Crystal	Space group	Case	Functional	Remark	Change in relaxed cleavage energy per cadmium atom (energy of segregation from the crystal to the cleaved surface, negative means embrittlement) [eV]	Relative change in relaxed W_sep vs. the pure crystal [%]
rhodium metal	Fm-3m	(111) cleavage through a layer of substitutional Cd on Rh sites, 4.0 Cd per nm² or 1 per 4 primitive cells of the plane, neutral cell, cut between atomic planes 2.19 Å apart	PBEsol on rescaled r2SCAN geometries	the same calculation in r2SCAN missed its lab check; may be of another magnetic state	-1.26	-16.6